{"compound": "strontium calcium titanium oxide (SrCaTi2O6)", "space_group": "No. 225", "method": "SCAN", "theoretical band-gap energy [eV]": 2.3}
{"compound": "indium gallium zinc oxide (InGaZnO4)", "space_group": "No. 160", "system": "(11-20) surface plane, 6.6 Å slab", "method": "DFT-PBEsol", "electron affinity (EA) [eV]": 4.8}
{"compound": "copper scandium selenide (CuScSe2)", "space_group": "No. 122", "system": "(110) surface plane, 8.0 Å slab", "method": "PET-OMat-S (machine-learned potential)", "E_surf [J/m2]": 0.2}
{"compound": "barium calcium ruthenium oxide (BaCaRuO4)", "space_group": "No. 107", "method": "DFT-PBE", "density of states within about 0.4 eV of the Fermi energy [states/eV per atom]": 0.486, "DOS spin polarization near E_F [%]": 0.19, "maximum local spin moment [μB]": 0.462}